| Crystal | Space group | System | Method | Remark | Surface energy γ [J/m2] |
|---|---|---|---|---|---|
| Mn2Ir (111) | Cmmm | - | r²SCAN | - | 2.32 |
| MnNb3S6 | P6322 | (0001) surface | r²SCAN | - | 0.61 |
| In2S3 (101) | I4_1md | - | r2SCAN+rVV10 | may be polar | 0.61 |
| MgCdGe2P4 (121) | I-4 | - | r²SCAN | - | 0.86 |
| RbMgBO3 (100) | P2_13 | - | r²SCAN | - | 0.74 |
| BaGa2GeSe6 (1-20) | P1 | - | r²SCAN | - | 0.44 |
| Mg6Au (111) | Cmcm | - | r²SCAN | - | 0.83 |
| HfTi3N (101) | Pm | - | r²SCAN | - | 2.25 |
| Sr4Pd5As3 (11-28) | P-6m2 | - | r²SCAN | - | 0.92 |
| A15 V3Pt (111) | Pm-3n | - | r²SCAN | - | 2.85 |
| Ag2Au3Zn3 (102) | P4mm | - | r²SCAN | - | 1.03 |
| ordered Sr0.75Ca0.25Si2 (02-21) | R32 | - | r²SCAN | - | 0.89 |
| Pb2UO2(PO4)2 | P-1 | (001) surface | r²SCAN | - | 0.37 |
| PbMn2Cl6 | P-31m | (11-20) surface | r2SCAN+U+rVV10 | - | 0.35 |
| SnIrTe (010) | P2_1/c | - | r²SCAN | - | 1.05 |
| CdIn4As4Se (11-26) | R3m | - | r2SCAN+rVV10 | - | 0.84 |
| AgCuHgSiS4 (110) | Pc | - | r²SCAN | - | 0.23 |
| Ti3IrO (150) | Cmcm | - | r²SCAN | - | 2.09 |
| Na2Se2O7 (100) | P-1 | - | r²SCAN | - | 0.17 |
| LaSnO (201) | P4/nmm | - | r²SCAN | - | 0.71 |
| rock-salt PbPo (311) | - | - | r2SCAN+rVV10 | - | 0.44 |
| ScOsGe | P-62m | (0001) surface | r²SCAN | - | 2.17 |
| Zr3O (11-23) | R-3c | - | GGA-PBEsol | - | 1.86 |
| TiGe4O10 (112) | P-1 | - | r²SCAN | - | 0.90 |